| compound | space group | experiment | theory | density ρ [g/cc] | energy relative to competing phases [meV per atom] | cohesive energy (E_coh) [eV per atom] |
|---|---|---|---|---|---|---|
| BiTeI | P3m1 | density 6.91 g/cm³ | DFT-r2SCAN | 6.32 | -31 | 2.36 |